trigonal CaCd2Sb2 [P-3m1, no. 164] was studied in r2SCAN+rVV10, where its minimum site-exchange energy of two unlike atoms equals 1.43 eV. Within r2SCAN, hexagonal TlY3N2 [P63/mmc, no. 194] is found to have a minimum site-exchange energy of two unlike atoms of 4.15 eV.